Simulation summary

(310) AgGe2P3 surface (Cmc21, No. 36); r2SCAN+rVV10; surface energy γ: 0.7 J/m2
V5B2S2 (Cmce, No. 64); DFT (PBEsol); bulk modulus K: 217 GPa
Ra3ThHg4 (P4/mmm); DFT (PBEsol); shear modulus: 17 GPa; Young modulus: 45 GPa
Co3AlSi5 (Imm2), (021) surface, no spin; DFT (r2SCAN); surface energy γ: 1.9 J/m2
BiAsO3 (P21/c, No. 14); r2SCAN+D4; total (electronic + ionic) dielectric constant normal to the layers: 21.83
ZnBeSi2N4 (P21); hybrid DFT (HSE06); calculated Eg: 5.9 eV
silver copper cadmium oxide AgCuCdO4 (C2/c, No. 15), temperature: 300; Boltzmann equation in PET-MAD, on a structure that the potential relaxed and DFT didn't; orientationally averaged κph at T = 300 K from the BTE with MLIP force constants: 6.12 W/mK; lattice thermal conductivity along the most conductive direction at 300 K from the Boltzmann transport equation with a machine-learned potential: 6.54 W/mK; MLIP-BTE phonon thermal conductivity at 300 K, minimised over all directions: 5.45 W/mK; κph anisotropy ratio (max/min, 300 K, MLFF + BTE): 1.20; MLIP-BTE average κ_lat at 300 K with no isotope scattering: 6.18 W/mK; average fractional linewidth Γ/ω at T = 300 K from the phonon BTE with an ML potential: 1.85 %
MgBe3Se4 (I-42m); DFT (r2SCAN); theoretical density: 3.96 g cm⁻³; decomposition energy ΔEd (compound minus competing phases): 55 meV per atom; cohesive energy per atom: 3.92 eV/atom
KHgZnF6 (F-43m); DFT (r2SCAN) (remark: the magnetic order is undecided); net magnetic moment μ: 0.0 μ_B/atom
yttrium tungsten oxide Y2W3O12 (P-1, No. 2); DD-r2SCANH with spin-orbit coupling; DD-r²SCANH Eg(min. direct) − Eg(fundamental): 0.02 eV
barium cadmium cobalt oxide Ba3CdCo2O6 (C2, No. 5); r2SCAN+U; phonon mean free path at 50% cumulative lattice thermal conductivity at 300 K (BTE, r2SCAN+U): 25.2 nm; relative weight of four-phonon processes in the scattering of heat-conducting phonons at 300 K (r2SCAN+U Boltzmann transport): 14.0 %
Ni3TeO6 (Ia-3, No. 206); DFT (r2SCAN); net magnetic moment μ: 0.0 μ_B/atom